Computed values

At the DFT-HSE06 level, the complex formed by a Zn monovacancy and an O monovacancy in wurtzite zinc monoxide (P63mc) (charge +1, spin 1/2, about C1 symmetry, nucleus: Zn with 4 O at 1.93 to 2.00 Å, 2.0 Å from the atom with the most spin, the higher in isotropic coupling's size of 2 such) shows a quadrupole coupling eQVzz/h of ⁶⁷Zn of 15.3 MHz, a field-gradient asymmetry η of 0.16, a net spin on the atom (in its Voronoi cell) of 0.009 electrons, a net s spin on the atom (in its PAW sphere) of -0.005 electrons, a net p spin on the atom (in its PAW sphere) of -0.006 electrons and a net d spin on the atom (in its PAW sphere) of 0.019 electrons.